With r2SCAN+rVV10, we obtain for the etch step (*Si)2(*SiH)SiH + H2O2(g) → (*Si)(*SiH)SiH(OH) + *Si(OH) (H2O2 breaking the Si-Si back bond; biaxially strained by -2%) on Si(100)-2×1 with the dangling bond of every dimer atom saturated by one H (1.14 nm² cell) a ΔZPE_rxn (separated reactants → product) of 0.07 eV.
Calculations on Te at the coincidence interface of Cu(111) with β-Si3N4(0001) (most stable site, one solute atom per 0.50 nm², matched at 9:1 surface cells, rotated by 0°, Si3N4 strained by -0.3% and -0.3%) with r2SCAN meta-GGA (remark: an idealized interface, with no sites tried inside the Si3N4) yield a closest Te-Cu separation at the solute atom of 2.55 Å, a closest Te-N separation at the solute atom of 3.38 Å, a Bader charge of the tellurium solute of -0.15 e and a site volume of the Te solute from Voronoi tessellation of 15.0 Å³.
With harmonic transition-state theory on optB88-vdW//rev-vdW-DF2, we obtain for the reaction HCOOH* → COOH* + H* on Mo(321) precovered with 1.8 acac per nm² (1.67 nm² cell, acac: acetylacetonate) (remark: the same calculation in rev-vdW-DF2 missed its lab check on clean surfaces' barriers; the layer has a lower arrangement that the search missed) a log10 of the rate constant of the forward reaction in s⁻¹ at 200 °C of 10.8, a log10 of the rate constant of the forward reaction in s⁻¹ at 300 °C of 11.2, a log10 of the rate constant of the forward reaction in s⁻¹ at 400 °C of 11.4 and a log10 of the reverse rate constant in s⁻¹ at 300 °C, per site at unit coverages of 4.7.
Calculations on a substitutional Co impurity (Co_{C}) in diamond (C) (charge -2, spin 3/2, about Td symmetry, nucleus: Co with 4 C at 1.78 Å, part of the defect and with the most spin) with DD-PBE0 on HSE06 geometries (remark: not checked against measurements) yield a ⁵⁹Co NQCC of 0.00 MHz.